DFT results

- ordered inverse spinel Zn2SnO4 (P4122, tetragonal), Ag(Sn) defect: DFT (r2SCAN) Bader charge on Ag for defect charge state q = +1 1.49 e, Bader charge on Ag for defect charge state q = 0 1.35 e, Bader charge on Ag for defect charge state q = -1 1.18 e, Bader charge on Ag for defect charge state q = -2 0.95 e
- h-BN (P63/mmc, hexagonal), Ag(B) defect: r²SCAN+rVV10 (remark: this charge state isn't settled) Bader charge on Ag for defect charge state q = +1 0.90 e, Bader charge on Ag for defect charge state q = 0 0.74 e
- rhombohedral ZnInGaO4 (R3m, rhombohedral), Ag(Zn) defect: DFT (r2SCAN) Bader charge on Ag for defect charge state q = +1 1.14 e, Bader charge on Ag for defect charge state q = 0 0.94 e, Bader charge on Ag for defect charge state q = -1 0.58 e
- sphalerite ZnSe, Ag(Zn) defect: DFT (r2SCAN) Bader charge on Ag for defect charge state q = -1 0.28 e
- w-AlN, Ag(Al) defect: DFT (r2SCAN) Bader charge on Ag for defect charge state q = +1 0.76 e, Bader charge on Ag for defect charge state q = 0 0.68 e, Bader charge on Ag for defect charge state q = -1 0.54 e, Bader charge on Ag for defect charge state q = -2 0.32 e
- α-Ga2O3 (R-3c), Ag on Ga's site: DFT (r2SCAN) Bader charge on Ag for defect charge state q = +2 1.55 e, Bader charge on Ag for defect charge state q = +1 1.40 e, Bader charge on Ag for defect charge state q = 0 1.25 e, Bader charge on Ag for defect charge state q = -1 1.00 e, Bader charge on Ag for defect charge state q = -2 0.61 e
- zinc-blende Ge0.5Si0.5, Ag(Ge) defect: DFT (r2SCAN) (remark: this charge state isn't settled) Bader charge on Ag for defect charge state q = +1 -0.44 e
- cubic Y2O3, Ag(Y) defect, Wyckoff 8a site, 6-fold coordinated by O, mean neighbour distance 2.28 Å: DFT (r2SCAN) Bader charge on Ag for defect charge state q = +2 1.49 e, Bader charge on Ag for defect charge state q = +1 1.32 e, Bader charge on Ag for defect charge state q = -1 0.93 e, Bader charge on Ag for defect charge state q = -2 0.59 e